Simulation summary

A Ti atom (bonded to 4 Cl, and to O of the surface) of intact adsorbed TiCl4 on O-terminated TiN(111) (1 ML of O on the sites of the next N layer, with H on one third of the O atoms) (at a coverage of 1.08/nm²) was studied in r²SCAN ΔSCF on r²SCAN+rVV10 geometries (remark: not checked against measurements; an idealized termination; less sure for a transition metal in a compound), where its Ti 2p3/2 chemical shift from titanium bonded to 4 Cl in the free TiCl₄ molecule, vacuum-referenced by adding the adsorbate-free surface's work function equals -5.30 eV, its Ti 2p3/2 binding-energy shift excluding final-state relaxation, with the pre-adsorption surface work function added (reference: Ti bonded to 4 Cl in gas-phase TiCl₄) equals -1.56 eV and its Ti 2p3/2 binding-energy shift due to final-state effects, relative to titanium bonded to 4 chlorine atoms in gaseous TiCl₄, after adding the work function of the surface without adsorbates equals -3.74 eV.
A Ti atom (in C9H21O6Ti; bonded to 3 O, and to 2 O of the surface) of the adsorbed product of the step O-Ti(OiPr)3* + O3 → O-Ti(OiPr)2(OCMe2-OOOH)* (earlier: Ti(OiPr)4 binds at O-H and loses OiPr as iPrOH) on hydroxylated anatase TiO₂(001) surface (4.7 terminal OH/nm²) (at a coverage of 0.78/nm²) was studied in r²SCAN ΔSCF on r²SCAN+rVV10 geometries (remark: not checked against measurements; the real surface's full reconstruction is left out; the product may have lower forms; less sure for a transition metal in a compound), where its core-level Ti 2p3/2 binding-energy shift (relative to Ti bonded to 4 O in gaseous Ti(OiPr)4) equals 0.34 eV, its initial-state part of the Ti 2p3/2 shift (relative to Ti bonded to 4 O in gaseous Ti(OiPr)4) equals 1.47 eV and its final-state (screening) part of the Ti 2p3/2 shift (relative to Ti bonded to 4 O in gaseous Ti(OiPr)4) equals -1.13 eV.
A Ti atom (in I3Ti; bonded to 3 I, and to 3 Ru of the surface) of reacted TiI4 (split into I3Ti (on Ru) and I (on Ru)) on bare Ru(0001) (coverage 0.99 per nm²) was studied in r²SCAN ΔSCF on r²SCAN+rVV10 geometries (remark: not checked against measurements; other products may be lower; less sure for a transition metal in a compound), where its core-level Ti 2p3/2 binding-energy shift (relative to Ti bonded to 4 I in gaseous titanium tetraiodide, after adding the adsorbate-free surface's work function) equals -3.98 eV, its initial-state part of the Ti 2p3/2 shift (relative to Ti bonded to 4 I in gaseous titanium tetraiodide, after adding the adsorbate-free surface's work function) equals -1.44 eV and its final-state (screening) part of the Ti 2p3/2 shift (relative to Ti bonded to 4 I in gaseous titanium tetraiodide, after adding the adsorbate-free surface's work function) equals -2.54 eV.
A Ti atom (bonded to 4 I) of gaseous titanium tetraiodide (TiI4) (single molecule in vacuum) was studied in PBEsol ΔSCF on r²SCAN+rVV10 geometries (remark: less sure for a transition metal in a compound), where its Ti 2p3/2 core-level shift with respect to Ti bound to 4 Cl atoms in gaseous TiCl₄ equals -1.73 eV.
A surface Ti atom (bonded to H and 7 Si, and to C and Al of the adsorbate; 0.1 Å above the adsorbate-free surface's top heavy atom) beside intact adsorbed AlMe3 on clean (001)-oriented C54 TiSi₂ surface (at a coverage of 0.64/nm²) was studied in r²SCAN ΔSCF on r²SCAN+rVV10 geometries (remark: its lab check passed, but had no case like this; the thin slab distorts; the surface is metastable, as it has a lower form; a bond of the surface opens), where its Ti 2p3/2 core-level shift with respect to the substrate line equals 0.56 eV, its initial-state component of the Ti 2p3/2 binding energy shift with respect to the substrate line equals 0.87 eV and its final-state relaxation term in BE(Ti 2p3/2) − BE(substrate Ti 2p3/2) equals -0.31 eV.
Within PBEsol ΔSCF on r²SCAN+rVV10 geometries, a Ti atom (in C4H14N3Ti; bonded to 3 N, and to N of the surface) of the adsorbed product of the step N-Ti(NMe2)3* + NH3 → N-Ti(NH2)(NMe2)2* + HNMe2 (earlier: Ti(NMe2)4 binds at N-H and loses NMe2 as HNMe2) on (0001) face of beta-Si₃N₄ bearing 6.0 NH₂ and 6.0 NH species per square nanometre (at a coverage of 0.67/nm²) (remark: not checked against measurements; the product may have lower forms; less sure, as electrons probably drifted into a level that the hole pulls down; less sure for a transition metal in a compound) is found to have a core-level Ti 2p3/2 binding-energy shift (relative to Ti bonded to 4 N in gaseous Ti(NMe2)4) of -0.59 eV.
A Ti atom (bonded to 3 O and 5 C) of gaseous (cyclopentadienyl)trimethoxotitanium (TiCp(OMe)3) (single molecule in vacuum) was studied in RPBE ΔSCF on r²SCAN+rVV10 geometries (remark: less sure for a transition metal in a compound), where its Ti 2p3/2 core-level shift with respect to Ti bound to 4 Cl atoms in gaseous TiCl₄ equals -2.70 eV.
A Ti atom (in I3Ti; bonded to 3 I, and to 3 Si of the surface) of reacted TiI4 (split into I3Ti (on Si) and I (on Si)) on bare Si(100) slab with p(2×2) dimer buckling (at a coverage of 0.85/nm²) was studied in r²SCAN ΔSCF on r²SCAN+rVV10 geometries (remark: not checked against measurements; other products may be lower; less sure, as electrons probably drifted into a level that the hole pulls down; less sure for a transition metal in a compound), where its core-level Ti 2p3/2 binding-energy shift (relative to Ti bonded to 4 I in gaseous titanium tetraiodide) equals -3.00 eV and its final-state (screening) part of the Ti 2p3/2 shift (relative to Ti bonded to 4 I in gaseous titanium tetraiodide) equals -2.29 eV.